Calculated properties

Compound & Symmetry & Case & expt. & Theory & Remark & Result \\
\hline
Ca$_{4}$Co & Pm$\bar{3}$m, no. 221 & - & - & r²SCAN & - & ρ 2.151 g/cm^3; mean nearest-neighbour distance 2.995 Å; lattice parameter a 5.532 Å; Co-site bond length averaged over the 6 nearest neighbours 2.766 Å \\
NbSnS$_{4}$ & P2/m, no. 10 & - & - & r²SCAN+D3(BJ) & - & ρ 4.316 g/cm^3; mean nearest-neighbour distance 2.495 Å; average distance between Sn and its 6 nearest neighbours 2.585 Å; average distance between Nb and its 6 nearest neighbours 2.485 Å \\
CaZn$_{2}$GaSi & I4mm, no. 107 & - & - & PBEsol & - & ρ 5.013 g/cm^3; mean nearest-neighbour distance 2.582 Å; lattice parameter a 4.097 Å; c-axis length 10.61 Å; Ca-site bond length averaged over the 16 nearest neighbours 3.243 Å \\
Pb2Mn2S3Te & Pm & - & - & HSE06 & not the ground state & ρ 5.338 g/cm^3; mean nearest-neighbour distance 2.550 Å; lattice parameter a 7.357 Å; unit-cell parameter b 4.243 Å; c-axis length 7.460 Å; conventional-cell β 92.34 degrees \\
ordered Ga$_{0.25}$In$_{0.5}$Al$_{0.25}$N & Cmmm, no. 65 & - & - & r²SCAN & - & ρ 7.108 g/cm^3; mean nearest-neighbour distance 2.086 Å; lattice parameter a 6.254 Å; unit-cell parameter b 9.175 Å; c-axis length 3.113 Å; Ga-site bond length averaged over the 6 nearest neighbours 2.290 Å \\
BaAg$_{2}$AlSn & Imm2, no. 44 & - & - & r²SCAN & - & ρ 6.512 g/cm^3; mean nearest-neighbour distance 2.848 Å; lattice parameter a 4.676 Å; unit-cell parameter b 4.795 Å; c-axis length 11.35 Å; Al-site bond length averaged over the 5 nearest neighbours 2.721 Å \\
Ta$_{3}$PtN & Pmmm, no. 47 & - & - & r²SCAN & - & ρ 16.90 g/cm^3; mean nearest-neighbour distance 2.269 Å; lattice parameter a 2.986 Å; unit-cell parameter b 4.237 Å; c-axis length 5.840 Å; Ta-site bond length averaged over the 2 nearest neighbours 2.108 Å \\
In$_{2}$BNAs$_{2}$ & P3m1, no. 156 & - & - & r²SCAN & - & ρ 5.873 g/cm^3; mean nearest-neighbour distance 2.100 Å; lattice parameter a 3.731 Å; c-axis length 9.481 Å; d$_{avg}$ (B site to first-shell neighbours) 1.498 Å \\
Au$_{2}$GeS$_{3}$ & Cmc2$_{1}$, no. 36 & - & - & r²SCAN & - & ρ 6.280 g/cm^3; mean nearest-neighbour distance 2.259 Å; unit-cell parameter b 7.909 Å; c-axis length 6.095 Å; Au-site bond length averaged over the 4 nearest neighbours 2.685 Å \\
Ni3PdTl8 & Pm-3m & - & - & r²SCAN & - & ρ 11.82 g/cm^3; mean nearest-neighbour distance 2.786 Å; lattice parameter a 6.458 Å; Tl-site bond length averaged over the 10 nearest neighbours 3.056 Å \\
ordered Si$_{0.5}$Ge$_{0.5}$ & I2$_{1}$2$_{1}$2$_{1}$, no. 24 & - & - & r²SCAN & - & ρ 3.918 g/cm^3; mean nearest-neighbour distance 2.382 Å; lattice parameter a 5.548 Å; unit-cell parameter b 5.548 Å; c-axis length 11.10 Å; Ge-site bond length averaged over the 2 nearest neighbours 2.402 Å \\
ordered Zr$_{0.5}$Ti$_{0.5}$Zn$_{2}$ & F$\bar{4}$3m, no. 216 & (001) in-plane biaxial strain of +1.5% & - & r²SCAN & - & ρ 6.925 g/cm^3; mean nearest-neighbour distance 2.695 Å; smallest first-neighbour distance of titanium 2.970 Å; first-shell Ti bond distance (max.) 3.148 Å; (001) out-of-plane strain -0.982 % \\
Li$_{2}$SiS$_{3}$ & Cc, no. 9 & - & Li2SiS3 (equilibrium orthorhombic, Cmc21): density 1.97 g/cm³ (calculated from lattice parameters) & r²SCAN & - & ρ 1.965 g/cm^3; mean nearest-neighbour distance 2.202 Å; lattice parameter a 6.485 Å; c-axis length 6.231 Å; conventional-cell β 103.6 degrees; Li-site bond length averaged over the 4 nearest neighbours 2.449 Å \\
LiAg$_{2}$In$_{3}$O$_{6}$ & C2/m, no. 12 & - & - & r²SCAN & - & ρ 6.354 g/cm^3; mean nearest-neighbour distance 2.040 Å; lattice parameter a 5.704 Å; unit-cell parameter b 9.882 Å; c-axis length 6.440 Å; conventional-cell β 107.3 degrees \\
Cd$_{2}$GaAl$_{2}$ & P2/m, no. 10 & - & - & r²SCAN & - & ρ 5.887 g/cm^3; mean nearest-neighbour distance 2.796 Å; lattice parameter a 4.837 Å; unit-cell parameter b 2.959 Å; c-axis length 7.272 Å; conventional-cell β 109.2 degrees \\
LaInS$_{2}$ & Pmma, no. 51 & - & - & r²SCAN & - & ρ 5.173 g/cm^3; mean nearest-neighbour distance 2.890 Å; lattice parameter a 6.113 Å; unit-cell parameter b 5.566 Å; c-axis length 5.998 Å; In-site bond length averaged over the 2 nearest neighbours 2.866 Å \\